{"compound": "rhombohedral Ti3GaC", "space_group": "R-3m", "system": "lead-for-gallium substitution (Pb_Ga), 1 out of 7", "method": "r²SCAN+SOC", "electronic DOS in a window of about ±0.4 eV centered on the Fermi energy [states/eV per atom]": 0.671}